First-principles data

HSE06 run on TbAs3Te6 (space group P2_1/m) (remark: 4f levels left out) finished: theoretical energy gap = 0.46 eV
r2SCAN+rVV10 run on Ba6AgIn3 (space group Amm2) finished: bulk modulus = 20 GPa
r2SCAN+rVV10 run on Sr2Ca2Bi2S (space group I4/mmm) finished: mass density = 5.00 g/cm^3, energy relative to competing phases = -4 meV/atom, atomisation energy per atom = 3.85 eV/atom
r²SCAN run on GdYFe2O6 (space group Pmc21) finished: mass density = 6.65 g/cm^3, energy relative to competing phases = 1 meV/atom, atomisation energy per atom = 6.23 eV/atom
r²SCAN run on Ti4Rh3 (space group I4/mmm) finished: mass density = 7.92 g/cm^3, energy relative to competing phases = 26 meV/atom, atomisation energy per atom = 5.73 eV/atom, electronic density of states at the Fermi level N(E_F) = 0.98 per eV per atom
r²SCAN run on Fe2AlO6 (space group P321) finished: average volume per atom = 8.9 Å³ per atom
r2SCAN+rVV10 run on V5Mo4Al (space group P4/mmm) finished: average volume per atom = 14.3 Å³ per atom
RPBE run on alpha-MoGe2, (102) face finished: surface energy = 1.30 J/m^2
r²SCAN run on LaPrAl (space group P6_3/mmc) finished: mass density = 5.60 g/cm^3, energy relative to competing phases = 50 meV/atom, electronic density of states at the Fermi level N(E_F) = 1.21 per eV per atom
r²SCAN run on HfFeAl5 (space group P4/mmm) finished: G-modulus = 82 GPa, tensile modulus = 197 GPa
r2SCAN (on a learned potential's structures, which DFT didn't relax again where its forces were small, with any size correction from that potential's own relaxations) run on double perovskite Ba2ScTaO6 (space group Fm-3m), ion: H, by: interstitial, directions: 1 finished: lowest energy barrier for long-range migration of interstitial H = 0.51 eV
r²SCAN run on Zr6N5 (space group C2/m), neutral N vacancy finished: total magnetic moment difference (cell with one vacancy minus perfect cell) = 0.00 μB